| Crystal | Symmetry | System | Theory | Result |
|---|---|---|---|---|
| CaAs2O6 | P-31m | electrons | HSE06 + SOC | Seebeck coefficient α for a doping density of 1e+18/cm³ at 900 K -542 uV/K; Seebeck coefficient α for a doping density of 1e+19/cm³ at 900 K -345 uV/K; Seebeck coefficient α for a doping density of 1e+20/cm³ at 900 K -162 uV/K |
| Ba3Sc2O5Se | No. 123 | n-type carriers | r2SCAN + SOC | Seebeck coefficient α for a doping density of 1e+18/cm³ at 300 K -439 uV/K; Seebeck coefficient α for a doping density of 1e+19/cm³ at 300 K -246 uV/K; Seebeck coefficient α for a doping density of 1e+20/cm³ at 300 K -95 uV/K; Seebeck coefficient α for a doping density of 1e+21/cm³ at 300 K -28 uV/K |
| zinc blende gallium phosphide | No. 216 | - | r2SCAN | Fröhlich-model mass m* of valence-band holes 0.45 mₑ; Fröhlich effective mass for electrons 0.35 mₑ |
| Y3MgRh4 | No. 166 | - | r2SCAN | unscreened plasma frequency 5.0 eV; vF,rms 0.73 ×10⁶ m/s; density of states at the Fermi level for both spins 0.34 per eV per atom; EPC constant λ 0.14; transport EPC parameter 0.13; energy below which phonons contribute 50% of the transport coupling constant λtr 14 meV |